Computed values

Within MACE-MPA-0 (machine-learned potential), Cu5Mn (Cmmm) is found to have an incompressibility of 126 GPa.

Within PBEsol, AgCdHgGaTe4 (I-4) is found to have an incompressibility of 45 GPa.

AlAsGaInP2 (C2221) was studied in PBEsol, where its incompressibility equals 74 GPa.

O4SbY (Cmmm) was studied in PBEsol, where its incompressibility equals 169 GPa.